shorted capacitor of monoclinic (P21/c) HfO2 (001) between Ti-ended TiN(111) electrodes, 8 cation planes thick, clamped to the polar phase's lattice, twofold axis a along the polar phase's long axis, rock-salt TiN strained to fit the film, abrupt single-domain model
functional: LDA on r2SCAN+rVV10 geometries
remark: not checked against measurements
energy relative to the same capacitor with a polar film: -3 meV per formula unit
part of the energy relative to the polar capacitor that comes from the two interfaces and the field: 0.42 J/m²

Hf0.5Zr0.5O2 (tetragonal, P42/nmc, (100) orientation) between the Ti-terminated (111) faces of two TiN electrodes shorted together, 8 cation planes thick, ordered alloy, clamped to the polar phase's lattice, pseudocubic indices, fourfold axis in the plane along the polar phase's long axis, rock-salt TiN strained to fit the film, abrupt single-domain model
functional: PBEsol on r2SCAN+rVV10 geometries
remark: not checked against measurements; the reference film became distorted at an interface
energy relative to the same capacitor with a polar film: 33 meV per formula unit
part of the energy relative to the polar capacitor that comes from the two interfaces and the field: -0.26 J/m²